Computed values

Formula & Space group & Case & Functional & Remark & Formation energy with Fermi level in mid gap [eV] \\
\hline
baddeleyite-type niobium oxynitride & P2$_1$/c & sulfur substitutional on nitrogen, in equilibrium with the phases into which the crystal would decompose & r²SCAN with HSE06 band edges & further charges may be stable & 2.02 \\
orthorhombic-I ZrO2 & Pbca & Ho on Zr's site, in the growth that favours it most & r²SCAN with HSE06 band edges & - & -0.05 \\
Zn$_4$O(AsO$_4$)$_2$ & P2$_1$/c & chlorine substitutional on oxygen, site 4e at 0.49 0.17 0.01, in the growth that favours it most & r²SCAN with HSE06 band edges & - & -0.24 \\
3R-AgScO$_2$ & - & magnesium substitutional on scandium, in equilibrium with the phases into which the crystal would decompose & r²SCAN with HSE06 band edges & - & -0.16 \\
Ga2GeO5 & Cmcm & Fe on Ga's site, in the growth that favours it most & r²SCAN with HSE06 band edges & further charges may be stable & 0.15 \\
barium nitride hydride (Ba$_2$NH) & R-3m & oxygen substitutional on nitrogen, in the growth that favours it most & r²SCAN with HSE06 band edges & further charges may be stable & -0.63 \\
Hf$_3$O$_3$N$_2$ & Cmcm & niobium substitutional on hafnium, site 8f at 0 0.14 0.56, in the growth that favours it most & r²SCAN with HSE06 band edges & further charges may be stable & 0.74 \\
magnesium orthosilicate (Mg$_2$SiO$_4$) & Cmc2$_1$ & holmium substitutional on magnesium, site 4a at 0 0.11 0, in the growth that favours it most & r²SCAN with HSE06 band edges & - & 0.06 \\
lutetium niobate (LuNbO$_4$) & P2/c & oxygen monovacancy, site 4g at 0.26 0.44 0.98, in the growth that favours it most & r²SCAN with HSE06 band edges & further charges may be stable & -0.78 \\
TaON & C2/m & W on Ta's site, site 4i at 0.19 0 0.8, in the growth that favours it most & r²SCAN with HSE06 band edges & - & 0.07 \\
Ba$_2$ZnO$_3$ & C2/c & chromium substitutional on zinc, in the growth that favours it most & r²SCAN with HSE06 band edges & - & 0.09 \\
MoO3 & P63/m & W on Mo's site, in equilibrium with the phases into which the crystal would decompose & r²SCAN with HSE06 band edges & - & 0.59 \\
Ba$_2$MgC$_6$O$_6$N$_6$ & R-3 & oxygen-on-nitrogen antisite defect, in equilibrium with the phases into which the crystal would decompose & r²SCAN with HSE06 band edges & further charges may be stable & 1.62 \\
C$_{11}$H$_{16}$Cl$_3$N$_5$Pd & P-1 & oxygen substitutional on chlorine, site 2i at 0.05 0.89 0.79, in equilibrium with the phases into which the crystal would decompose & r²SCAN+rVV10 with HSE06 band edges & - & 0.21 \\
BaSi$_7$P$_{10}$ & P1 & manganese substitutional on silicon, site 1a at 0.41 0.3 0.74, in the growth that favours it most & r²SCAN with HSE06 band edges & further charges may be stable & 1.33 \\
CaBi2Ta2O9 & Cmc21 & Pb on Bi's site, in the growth that favours it most & r²SCAN with HSE06 band edges & - & 0.12 \\
LaSb$_3$O$_9$ & Cmcm & nickel substitutional on antimony, site 8f at 0 0.38 0.59, in the growth that favours it most & r²SCAN with HSE06 band edges & further charges may be stable & 3.50 \\
Ruddlesden–Popper Ba$_3$Sn$_2$O$_7$ & - & fluorine substitutional on oxygen, site 4e at 0 0 0.31, in the growth that favours it most & r²SCAN with HSE06 band edges & further charges may be stable & -0.61 \\
O'-form diphosphorus pentoxide & - & nitrogen substitutional on oxygen, site 4c at 0.23 0.25 0.01, in the growth that favours it most & r²SCAN+rVV10 with HSE06 band edges & further charges may be stable & 1.16 \\
SrLaInO$_4$ & Pca2$_1$ & holmium substitutional on lanthanum, in the growth that favours it most & r²SCAN with HSE06 band edges & - & 0.46 \\
Rb2PbO3 & Pnma & Sb on Pb's site, in the growth that favours it most & r²SCAN with HSE06 band edges & further charges may be stable & -0.20 \\
monoclinic HfO2 & P21/c & interstitial K, in the growth that favours it most & r²SCAN with HSE06 band edges & further charges may be stable & 4.47 \\
InGa7O12 & P-1 & Cl on O's site, site 2i at 0.06 0.27 0.04, in the growth that favours it most & r²SCAN with HSE06 band edges & further charges may be stable & 0.27 \\
defect spinel Zn$_2$Ti$_3$O$_8$ & - & chlorine substitutional on oxygen, site 24e at 0.11 0.14 0.39, in the growth that favours it most & r²SCAN with HSE06 band edges & further charges may be stable & -0.09 \\
Ba$_5$Si$_2$N$_6$ & P2$_1$2$_1$2$_1$ & sulfur substitutional on nitrogen, site 4a at 0.14 0.56 0.56, in equilibrium with the phases into which the crystal would decompose & r²SCAN with HSE06 band edges & further charges may be stable & 1.92 \\
InAlN2 & I-42d & O on N's site, in equilibrium with the phases into which the crystal would decompose & r²SCAN with HSE06 band edges & further charges may be stable & -0.24 \\
strontium scandate (SrSc$_2$O$_4$) & Pnma & chlorine substitutional on oxygen, site 4c at 0.29 0.25 0.84, in the growth that favours it most & r²SCAN with HSE06 band edges & further charges may be stable & 0.70 \\
ordered CuInTe$_{0.5}$S$_{1.5}$ & C2 & manganese substitutional on copper, in the growth that favours it most & r²SCAN with HSE06 band edges & further charges may be stable & 0.20 \\
Na$_2$Ba$_2$UO$_2$S$_4$ & P-1 & fluorine substitutional on sulfur, site 2i at 0.32 0.66 0.82, in the growth that favours it most & r²SCAN with HSE06 band edges & further charges may be stable & 0.62 \\
TmAcWO$_6$ & P312 & gadolinium substitutional on actinium, in the growth that favours it most & r²SCAN with HSE06 band edges & - & 0.86 \\
tetragonal barium molybdate & - & vanadium substitutional on molybdenum, in the growth that favours it most & r²SCAN with HSE06 band edges & - & 0.79 \\
Ca2ZnO3 & Cmc21 & Al on Zn's site, in the growth that favours it most & r²SCAN with HSE06 band edges & - & -0.66 \\